Computed values

According to r2SCAN+rVV10, Fm-3m Ag(100) on F-43m ZnTe(100) has a d_min (film–substrate) of 2.60 angstrom and an interface dipole Δ of -0.08 eV.

At the a dielectric-dependent hybrid + spin-orbit coupling level, the β-Al₀.₂₅Ga₁.₇₅O₃/β-Al₀.₂₅In₀.₂₅Ga₁.₅O₃ heterojunction, coherently strained to (010)-oriented β-Al₁.₅In₀.₅O₃ (remark: this method failed a lab check: barrier for holes) shows a band offset VBM(β-Al₀.₂₅Ga₁.₇₅O₃) − VBM(β-Al₀.₂₅In₀.₂₅Ga₁.₅O₃) of -0.018 eV.

At the r2SCAN+rVV10 with HSE06 band edges level, the HfZrO₄(001) [P1̄] [baddeleyite (001)]/La₂O₃(011̄1) [P3̄m1] heterojunction shows a band offset VBM(HfZrO₄) − VBM(La₂O₃) of -0.51 eV and a band offset CBM(HfZrO₄) − CBM(La₂O₃) of -0.41 eV.

According to r2SCAN+rVV10, the ZrIr₃(111) [Pm3̄m]/Sn(100) [I4₁/amd] interface has an ideal work of separation of 3.11 J/m^2, a d_min (film–substrate) of 2.63 angstrom and a contact potential difference V_CPD of 0.64 eV.

According to r2SCAN+rVV10, the LuPd(110) [Pm3̄m]/Sc₂Te₃(001) [Fddd] interface has a d_min (film–substrate) of 2.90 angstrom and an interface dipole Δ of -0.99 eV.

According to r2SCAN+rVV10, the NbN(101̄0) [P6̄m2]/AlP(110) [F4̄3m] interface (remark: this method failed a lab check: work of separation) has an ideal work of separation of 0.69 J/m^2.

At the r2SCAN+rVV10 level, a Be(0001) coating on graphite-structured C(0001) shows an equilibrium interfacial distance d0 of 3.78 angstrom.

According to r2SCAN+rVV10 with HSE06 band edges, the CdCN₂(112̄0) [R3̄m]/ScAuSn(110) [F4̄3m] heterojunction has a band offset VBM(CdCN₂) − VBM(ScAuSn) of -2.21 eV and a band offset CBM(CdCN₂) − CBM(ScAuSn) of 1.24 eV.

According to HSE06 hybrid DFT, sevenfold CoSi₂(001)/Si(001) interface with C substituted for Si (1.69·10¹⁴ at./cm²) (remark: another sort of site lies lower; an idealized interface; the same calculation in r2SCAN failed its lab check) has a ΔφBn, doped minus clean interface of 0.04 eV.

At the r2SCAN with hybrid band edges level, amorphous Lu0.7Zr0.3O1.65 on 4H-SiC (remark: a learned potential made the glass; this method failed a lab check: barrier for electrons) shows a conduction band discontinuity (Lu₀.₇Zr₀.₃O₁.₆₅ relative to 4H-SiC) of 0.491 eV.

At the r2SCAN+rVV10 with HSE06 band edges level, P63/mmc MoS2(0001) on P63/m Ca5P3O12F(0001) shows a band offset VBM(MoS₂) − VBM(Ca₅P₃O₁₂F) of 1.63 eV and a band offset CBM(MoS₂) − CBM(Ca₅P₃O₁₂F) of -4.47 eV.

At the r2SCAN+rVV10 level, the Ti(101̄0) [P6₃/mmc]/Mg(101̄1) [P6₃/mmc] interface shows an ideal work of separation of 2.56 J/m^2, a d_min (film–substrate) of 2.84 angstrom and a contact potential difference V_CPD of 0.21 eV.

According to HSE06 with r2SCAN's spin-orbit shift, an In2Se3-tet/PtS₂ van der Waals heterostructure has a computed Eg(PtS₂) of 2.621 eV and a computed Eg(In₂Se₃-tet) of 1.504 eV.

According to HSE06 + spin-orbit coupling, the In₀.₈₁₂₅Ga₀.₁₈₇₅Sb/In₀.₉₃₇₅Al₀.₀₆₂₅Sb heterojunction, coherently strained to (001)-oriented InSb (remark: a layer has next to no gap) has a band offset CBM(In₀.₉₃₇₅Al₀.₀₆₂₅Sb) − CBM(In₀.₈₁₂₅Ga₀.₁₈₇₅Sb) of 0.126 eV, a band offset VBM(In₀.₈₁₂₅Ga₀.₁₈₇₅Sb) − VBM(In₀.₉₃₇₅Al₀.₀₆₂₅Sb) of 0.068 eV, a computed Eg(In₀.₈₁₂₅Ga₀.₁₈₇₅Sb) of -0.034 eV and a computed Eg(In₀.₉₃₇₅Al₀.₀₆₂₅Sb) of 0.160 eV.

At the r2SCAN with hybrid band edges level, Sc₀.₇Y₀.₃O₁.₅ on top of GaN (remark: a learned potential made the glass) shows a valence band discontinuity (barrier for holes) of 1.092 eV.

According to r2SCAN+rVV10, P4/mmm Ba2Nb5O9(001) on Fm-3m DyH2(111) has an ideal work of separation of 1.35 J/m^2, a d_min (film–substrate) of 1.94 angstrom and a contact potential difference V_CPD of 0.09 eV.

According to r2SCAN+rVV10 with HSE06 band edges, Ir(111) [Fm3̄m] on BaS₃(100) [P4̄2₁m] (remark: this method failed a lab check: a barrier's change between two metals on one substrate) has a Schottky barrier height for electrons of 1.19 eV and a Schottky barrier height for holes of 1.26 eV.

According to r2SCAN meta-GGA, Sn in place of Ge at the interface of NiGe(001) on Ge(001) (1.03×10¹⁴ per cm²) (remark: the contact is strongly strained; an idealized interface; this method failed its lab check) has an energy of segregation from the germanium interior to the interface of -0.54 eV, an energy of segregation to the interface from within NiGe of -0.56 eV and an E(impurity in NiGe) − E(impurity in Ge) of 0.02 eV.

At the r2SCAN+rVV10 level, P-6m2 MoP(0001) on R-3m Sb2Te3(0001) shows a d_min (film–substrate) of 2.70 angstrom and an interface dipole Δ of -0.04 eV.

At the r2SCAN+rVV10 level, Ga(010) on YF3(111) (β-YF3 structure) (remark: this method failed a lab check: a work of adhesion's change between two substrates) shows an ideal work of separation of 0.41 J/m^2, a work of adhesion (limited to the metal's work of cohesion) of 0.41 J/m^2 and a contact angle of 134 deg.

According to r2SCAN meta-GGA, NiSi on GaAs(001) has an interfacial energy σ of 1.46 J/m^2.

According to r2SCAN+rVV10 with HSE06 band edges, the La₂Pd₂O₅(100) [P4₂/m]/WSe₂(0001) [P6₃/mmc] heterojunction has a band offset VBM(La₂Pd₂O₅) − VBM(WSe₂) of -0.48 eV and a band offset CBM(La₂Pd₂O₅) − CBM(WSe₂) of 0.97 eV.

At the r2SCAN+rVV10 with HSE06 band edges level, Nb₄AlC₃(0001) [P6₃/mmc] on WS₂(0001) [P6₃/mmc] (remark: this method failed a lab check: a barrier's change between two metals on one substrate) shows a Schottky barrier height for electrons of 0.61 eV and a Schottky barrier height for holes of 0.89 eV.

According to r2SCAN+rVV10 with HSE06 band edges, TaN(110)/single-layer MoTe₂ (remark: this method failed a lab check: a barrier's change between two contacts, against spectra) has a Schottky barrier height for electrons of 0.439 eV and a Schottky barrier height for holes of 0.937 eV.

At the HSE06 + spin-orbit coupling level, the AlP/GaP heterojunction, coherently strained to (001)-oriented GaAs₀.₁₂₅P₀.₈₇₅ shows a band offset CBM(GaP) − CBM(AlP) of 0.536 eV, a band offset VBM(AlP) − VBM(GaP) of -0.632 eV, a computed Eg(AlP) of 2.248 eV and a computed Eg(GaP) of 2.152 eV. In the lab, the interface of AlP with GaP (zincblende) shows a valence band offset of 0.55 eV (GaP's edge is the higher).

At the r2SCAN+rVV10 level, the Ni₂Si(100) [Pnma]/ZrNi₃(101̄1) [P6₃/mmc] interface shows an ideal work of separation of 4.79 J/m^2, a d_min (film–substrate) of 2.22 angstrom and a contact potential difference V_CPD of 0.12 eV.

At the r2SCAN meta-GGA level, a-SiO₂/largely crystalline HfO₂ with a dipole layer of mixed oxide, 75% Ta plus 25% V (remark: a learned potential made the glass) shows a ΔVt of -0.199 V, a change in thickness on adding the layer of 3.387 angstrom and an energy relative to the crystalline oxide, normalised per cation of 0.070 eV.

At the r2SCAN+rVV10 with HSE06 band edges level, monolayer ZrS2 on Tl(10-10) (remark: this method failed a lab check: a barrier's change between two contacts, against spectra) shows a Schottky barrier height for electrons of 0.276 eV and a Schottky barrier height for holes of 1.71 eV.

According to r2SCAN+rVV10, In(101) on HfO2(110) (polar orthorhombic hafnia structure) (remark: this method failed a lab check: a work of adhesion's change between two substrates) has an ideal work of separation of 0.94 J/m^2, a work of adhesion (limited to the metal's work of cohesion) of 0.94 J/m^2 and a contact angle of 36 deg.

At the r2SCAN meta-GGA level, AgGaTe2 (I-42d) (remark: a coarse k-mesh leaves it low) shows a relative permittivity (electronic part) of 9.2. Experimentally, AgGaTe2 (I-42d) has an electronic permittivity of 11.86 (in the basal plane, 300 K).

According to r2SCAN+rVV10 with HSE06 band edges, an In(101) coating on Nb₂O₅(100) has a Schottky barrier height for electrons of 0.33 eV.

According to r2SCAN+rVV10, the Mn₂Au(001) [I4/mmm]/MoP₂(010) [Cmc2₁] interface has an ideal work of separation of 3.06 J/m^2, a d_min (film–substrate) of 2.33 angstrom and a contact potential difference V_CPD of -1.03 eV.